Simulation summary

Formula	Space group	Case	measured	Functional	Remark	Result
Al1 As1 Cd1 Se1	R3m	Ga<sub>Al</sub>, 1 out of 7	-	r2SCAN	-	substitution energy 0.49 eV
Cs2 Pd1 S2	Cmc2<sub>1</sub>	-	-	PBEsol	-	average electron effective mass 0.96 m_0
Fe4 Mn1 Ni15	P4/mmm	-	-	r2SCAN	-	length of lattice vector a 3.524 Å; unit cell dimension c 17.57 Å
Sn2 Zn1	I4/mcm	-	-	PBEsol	-	electronic density of states near the Fermi level (within about 0.4 eV) 0.419 states/eV per atom
Ir1 Si1 Ta1	Pnma	Ag<sub>Ir</sub>, dopant: Ag, 25%	-	PBEsol	-	electronic density of states near the Fermi level (within about 0.4 eV) 0.452 states/eV per atom
Mo1 Pd3 Pt3	P6<sub>3</sub>/m	-	-	PET-OMAD-S (machine-learned potential)	without LO-TO splitting	highest optical phonon frequency at Γ 224 1/cm
Co1 Nd1 Si3	I4mm	-	-	PBEsol	-	length of lattice vector a 4.043 Å; unit cell dimension c 9.541 Å; crystal density 6.121 g cm⁻³; average nearest-neighbor distance ⟨d<sub>NN</sub>⟩ 2.372 Å; minimum distance between any two atoms 2.217 Å
Nb1 Ni1 Si1	P4/nmm	Ge<sub>Si</sub>, 1 out of 8	-	r2SCAN	-	electronic density of states near the Fermi level (within about 0.4 eV) 0.667 states/eV per atom
Hf1 N1 Ta2	P4/nmm	Zr<sub>Hf</sub>, 1 out of 8	-	BEEF-vdW	doubtful: it includes the strain energy of another functional's geometry	substitution energy -0.10 eV
Ca1 F12 Ni4 Sr1	C2/m	-	-	r²SCAN+rVV10	doubtful: it includes the strain energy of another functional's geometry	E<sub>f</sub> -2.93 eV per atom
Pd5 Sc1 Te1	P4/mmm	Cl<sub>Te</sub>, 1 out of 4	-	r²SCAN+SOC	-	electronic density of states near the Fermi level (within about 0.4 eV) 0.374 states/eV per atom
Mg4AgIn5	P4/mmm	neutral In vacancy (site 3 of 3), 40-atom cell, from the pure elements	-	PBEsol	-	defect formation enthalpy ΔH<sub>f</sub> 1.03 eV
pyrite-type FeF<sub>2</sub>	-	-	-	r2SCAN	-	length of lattice vector a 5.092 Å
Mg1 Ni4 Ti1	F-43m	-	-	r²SCAN+rVV10	-	electronic density of states near the Fermi level (within about 0.4 eV) 0.784 states/eV per atom
Au6In2Sn	C2/m	(100) surface, 6.5 Å film	-	PBEsol	-	average nearest-neighbor distance ⟨d<sub>NN</sub>⟩ 2.727 Å; extent of the slab's atomic coordinates along the surface normal 5.504 Å; minimum distance between any two atoms 2.672 Å
AgGaP2S6	C2	sheet, 1 layer	-	PBEsol+D3(BJ)	-	ionization energy 5.82 eV
Cu3 Ni1(1 1 0) surface	P4/mmm	t<sub>film</sub> = 3.5 Å	-	r2SCAN	doubtful	electronic density of states near the Fermi level (within about 0.2 eV) 0.613 states/eV per atom
CaLa3Te4	Cmmm	neutral Ca-on-La antisite (site 1 of 2), 32-atom cell	-	r2SCAN	-	mean outward displacement of first-shell atoms from the defect site -0.068 Å; largest displacement of a host atom 0.077 Å
K2Li2ThS4	C2/m	Ca substituting for K, 1 in 8	-	HSE06	doubtful: the k-mesh, or the interpolation on it, may be too coarse	theoretical width of the largest electronic gap close to E<sub>F</sub> 2.724 eV; total magnetization of the cell 0.500 μ_B; largest single-site spin moment (m<sub>max</sub>) 0.039 μ_B
Ba3 Mn1 O9 Ti2	P-3m1	Ti<sub>Ba</sub><sup>0</sup> (site 1 of 2), periodic cell with 45 atoms	-	r²SCAN0	doubtful: the cell's symmetry or starting geometry may have kept it from a lower structure	theoretical width of the largest electronic gap close to E<sub>F</sub> 1.788 eV; theoretical energy gap between occupied and unoccupied states 1.778 eV
Al6 N4 P1 Sb1	Cm	V<sub>Al</sub><sup>0</sup> (site 2 of 6), supercell size: 24 atoms, reference: pure elements	-	mBEEF	doubtful: it includes the strain energy of another functional's geometry	defect formation enthalpy ΔH<sub>f</sub> 1.59 eV
Si3 U1(3 1 1) surface	Pm-3m	t<sub>film</sub> = 12.0 Å	bulk Si3 U1 (cubic, Pm-3m): band gap = 0 eV (metallic, no gap)	LDA+SOC	-	theoretical E<sub>gap</sub> 0.00 eV
AuAg	P-6m2	(11-20) surface, 4.3 Å film	-	EAM (force field)	-	surface energy per unit area 1.16 J/m2
Cd3 S3 Te1 Zn1(0 1 0) surface	Cm	t<sub>film</sub> = 6.2 Å	-	HISS	-	theoretical E<sub>gap</sub> 3.23 eV
Ba2 Fe1 O6 Ru1	Fm-3m	Ir<sub>Fe</sub>, 1 out of 4	-	WC	not the ground state; doubtful: it includes the strain energy of another functional's geometry	substitution energy 1.36 eV
Co2 Gd1 Si2	I4/mmm	V<sub>Gd</sub><sup>0</sup>, periodic cell with 40 atoms	-	PBEsol	-	electronic density of states near the Fermi level (within about 0.4 eV) 0.587 states/eV per atom; spin polarization around the Fermi energy 1.31 %; total magnetization of the cell 7.752 μ_B; largest single-site spin moment (m<sub>max</sub>) 7.025 μ_B
Cu3 Ni4(1 0 0) surface	I4/mmm	t<sub>film</sub> = 4.9 Å	-	HSE12s	-	electronic density of states near the Fermi level (within about 0.2 eV) 0.310 states/eV per atom; spin polarization around the Fermi energy -7.71 %; largest single-site spin moment (m<sub>max</sub>) 1.035 μ_B
Cd5S3Te2	Cm	N substituting for S (site 3 of 3), 1 in 9	-	PBEsol	-	substitution energy 3.31 eV
Ta7Rh6	R-3m	-	-	r²SCAN+D3(BJ)-ATM+SOC	-	electronic density of states near the Fermi level (within about 0.4 eV) 0.799 states/eV per atom
Mo2 Se2 Te4 W1	P-6m2	P<sub>Te</sub> (site 2 of 2), 1 out of 16	-	r²SCAN+rVV10	-	length of lattice vector a 3.442 Å; unit cell dimension c 21.41 Å; doped-site bond distance d<sub>avg</sub>, averaged over the 3 nearest neighbours 2.368 Å; lattice volume change on a per-atom basis -1.092 %
Cl6 In1 Sb1	P312	He<sub>i</sub><sup>0</sup>, periodic cell with 24 atoms	-	HISS	-	theoretical width of the largest electronic gap close to E<sub>F</sub> 4.155 eV; theoretical energy gap between occupied and unoccupied states 4.155 eV
Mo1 N1 Ti1(1 0 0) surface	P4/nmm	t<sub>film</sub> = 6.1 Å	-	r2SCAN	-	surface energy per unit area 2.87 J/m2